Task: estimate the DFT (r2SCAN) result for Ru segregated at the Σ3 (111)[1-10] symmetric tilt grain boundary in fcc Cu (substitutional solute on the Cu sublattice at the boundary plane, 0.66 nm²/solute) (remark: this method missed its lab check).
Answer: segregation energy from a substitutional site in bulk Cu (negative if bound) 0.06 eV